{"compound": "H2O adsorbed on AlN(0001), with OH on three in four of the top Al atoms and H2O on the rest", "system": "molecularly adsorbed at 1.00 per nm²", "method": "RPBE-D3//r2SCAN+rVV10", "remark": "not checked against measurements; the slab has an unscreened polarization field; the surface is metastable, as it has a lower form", "adsorption energy (negative if bound) [eV]": -0.65}